## InGaZnO4 in a low-density amorphous state at 5.24 g/cm³, O atom (bonded to 2 In and 2 Zn; 3.36 Å from the defect) at an O vacancy holding one H (charge +1; as H on metal; the missing O was bonded to 1 In, 1 Ga and 1 Zn; nearest metals Ga at 1.6 Å, Zn at 2.1 Å, In at 2.5 Å, Zn at 3.0 Å and In at 3.6 Å)
DFT-r2SCAN results
remark: not checked against measurements; a learned potential made the glass; without the cell's charged background, about 0.2 eV higher per unit of positive charge; with the core hole its sign may differ
initial-state O 1s binding-energy shift (relative to its element's mean in the defect-free film): -0.30 eV
initial-state O 1s binding-energy shift (relative to the same atom without the defect): 0.02 eV

## amorphous In-Ga-Zn oxide (In:Ga:Zn = 2:1:1), O atom (bonded to 1 In, 1 Ga and 1 Zn; 2.96 Å from the defect) at interstitial H (charge -1; as H on metal; nearest metals Zn at 1.6 Å, In at 1.8 Å, In at 3.2 Å, In at 3.4 Å and Ga at 3.5 Å)
DFT-r2SCAN results
remark: not checked against measurements; a learned potential made the glass; usually not the lowest form at this charge; includes a lasting rearrangement of the glass; without the cell's charged background, about 0.2 eV higher per unit of positive charge; with the core hole its sign may differ
initial-state O 1s binding-energy shift (relative to its element's mean in the defect-free film): -0.38 eV
initial-state O 1s binding-energy shift (relative to the same atom without the defect): 0.00 eV

## In-Ga-Zn oxide (amorphous, 3:1:1 metal atomic ratio), O atom (bonded to 1 In and 3 Zn; 3.84 Å from the defect) at interstitial H (charge -1; as a hydroxyl; nearest metals Zn at 2.3 Å, Zn at 2.4 Å, Ga at 2.5 Å, Ga at 2.6 Å and In at 2.6 Å)
DFT-r2SCAN results
remark: not checked against measurements; a learned potential made the glass; it may ionize in a larger cell; metals trap two of the electrons, and in HSE06 such forms are almost never as stable as charge +1; without the cell's charged background, about 0.2 eV higher per unit of positive charge; with the core hole its sign may differ
initial-state O 1s binding-energy shift (relative to its element's mean in the defect-free film): 0.32 eV
initial-state O 1s binding-energy shift (relative to the same atom without the defect): 0.09 eV

## amorphous In-Ga-Zn oxide (In:Ga:Zn = 5:1:6), O atom (bonded to 1 In, 1 Ga and 2 Zn; 3.50 Å from the defect) at an O vacancy (charge +2; the missing O was bonded to 2 In and 2 Zn; nearest metals In at 2.2 Å, Zn at 2.2 Å, Zn at 2.2 Å, In at 2.3 Å and Zn at 3.6 Å)
DFT-r2SCAN results
remark: not checked against measurements; a learned potential made the glass; includes a lasting rearrangement of the glass; without the cell's charged background, about 0.2 eV higher per unit of positive charge; with the core hole its sign may differ
initial-state O 1s binding-energy shift (relative to its element's mean in the defect-free film): 0.41 eV
initial-state O 1s binding-energy shift (relative to the same atom without the defect): -0.13 eV